First-principles data

[HSE06] CsF·2H2O (Pmc21, orthorhombic): computed E_g = 7.13 eV